Computed values

- lone C adatom on Ti-terminated TiN(111) with nothing else adsorbed: rev-vdW-DF2 (remark: the program warned about an electronic state) distance to the nearest Ti atom (at the easiest hop's saddle) 1.93 Å, height above the clean surface's outermost atom (at the easiest hop's saddle) 1.28 Å, Bader charge (at the easiest hop's saddle) -1.39 e, magnitude of its Hirshfeld spin moment (at the easiest hop's saddle) 0.01 μB
- a single H adatom on Ti(0001): PBEsol (remark: the program warned about an electronic state) distance to the nearest Ti atom (at its lowest site) 1.95 Å, height above the clean surface's outermost atom (at its lowest site) 1.11 Å, magnitude of its Hirshfeld spin moment (at its lowest site) 0.01 μB, energy in the hcp hollow less that in the fcc hollow -0.020 eV